| formula | system | method | remark | initial-state Ge 2p XPS shift produced by the defect at a single atomic site 3.7 Å from its center [eV] | initial-state Si 2p XPS shift produced by the defect at a single atomic site 3.7 Å from its center [eV] | initial-state Si 2p XPS shift produced by the defect at a single atomic site 3.8 Å from its center [eV] | initial-state Ge 2p XPS shift produced by the defect at a single atomic site 3.8 Å from its center [eV] | mean initial-state Si 2p core-level shift (CLS) in binding energy due to the defect for 3 atoms at 3.9 Å from its centre (lower in value of 2 inequivalent sets there) [eV] | defect-induced initial-state Si 2p binding-energy shift averaged over 2 atoms 3.9 Å from the defect center (higher-valued of 2 site types at that distance) [eV] |
|---|---|---|---|---|---|---|---|---|---|
| pseudomorphic Si0.5Ge0.5 on Si(001) | Si vacancy (charge -1; spin moment 1 μB; 7.7 Å into the Si0.5Ge0.5 from the interface; nearest its centre are Ge at 2.0 Å, Si at 2.0 Å and Ge at 2.1 Å) in a stack | PBEsol on HSE06 geometries | atoms' shifts narrowly missed their lab check; one small model of the interface | -0.17 | -0.13 | -0.25 | -0.23 | -0.32 | -0.24 |